rev-vdW-DF2 predicts that Ni/Si-terminated NiSi(010) with O at the transition state for inward diffusion (axes b < a < c, the most weakly bound atom of an adsorbed layer of 5.2 O atoms/nm² (3 per cell), with the others left on the surface, between its most stable site up to 2.15 Å deep and that 2.15 to 4.3 Å deep) (remark: a whole plane shifted sideways, so it may depend on the slab's size; rough, as the saddle is mainly a motion of other atoms; the saddle leads to a state with a displaced host atom) has a lower of the two O vibrational frequencies perpendicular to the path (host atoms fixed) of 406 cm-1 and an O vibrational frequency (higher of two transverse modes, frozen lattice) of 596 cm-1.
r2SCAN predicts that cadmium on the aluminum sublattice at a threading mixed dislocation with b = 1/3⟨11-23⟩ in aluminum nitride (AlN) [P6_3mc] (Burgers vector b = 1/3⟨11-23⟩, ξ ∥ [0001], glide plane (1-100), most stable core structure found, defect spacing of 10.0 Å along the dislocation line) has a distance between cadmium and its closest atom in the bulk, charge -1 of 2.17 Å and a Löwdin charge of Cd in the bulk, charge state -1 of 1.56 e.